Simulation summary

We ran LDA+U on Co4P4Se3S in R3 and found that its calculated E_gap is 0.90 eV.
When the tantalum phosphide Ta2P3 in P-6m2 is calculated with HSE12s, the calculated E_gap is 0.00 eV.